Computed values

- Ru(0001) at a terrace loading of 4.0 I/nm², etch step *RuI + *I → RuI2(g) (the Ru is an adatom, and takes I from the terrace), 1.01 nm² surface cell: rev-vdW-DF2//r2SCAN+rVV10 (remark: not checked against measurements; its electronic state is in doubt; the open-shell product is less sure) overall activation energy with desorption included, taken as the largest climb from any state to a later one 5.73 eV